DFT results

When CoNi4Al5 (space group #123) (+1% uniaxial strain along [100], other dimensions held) is calculated with DFT (PBEsol), the density of states within about 0.2 eV of the Fermi energy is 0.477 states/eV per atom, the elastic strain energy is 0.881 meV/atom and the uniaxial tensile stress (negative in compression) is 2.426 GPa. When h-BN is calculated with DFT-LDA (remark: doubtful), the hole effective mass (harmonic mean over directions) is 0.899 m_e.